Calculated properties

We ran r2SCAN meta-GGA on Al6Ni4HfBa (No. 191) (+2.4% biaxial strain in the (0001) plane) and found that its density of states within about 0.4 eV of the Fermi level is 0.602 states/eV per atom.
We ran WC on NiPdGeSi (No. 6) (at 6 GPa) and found that its density of states within about 0.4 eV of the Fermi level is 0.273 states/eV per atom.
When Co6TiGe3Si3 (No. 187) (at 6 GPa) is calculated with r2SCAN meta-GGA, the density of states within about 0.4 eV of the Fermi level is 0.541 states/eV per atom, the spin polarisation near the Fermi level is -0.06 % and the largest spin moment on one atom is 0.619 μB.
We ran r2SCAN+D3(BJ) on ordered W0.5Mo0.5PI (No. 26) (+2% uniaxial strain along [001]) and found that its density of states within about 0.4 eV of the Fermi level is 0.554 states/eV per atom, its energy relative to the unstrained cell is 3.402 meV/atom and its uniaxial stress, positive in tension is 2.629 GPa.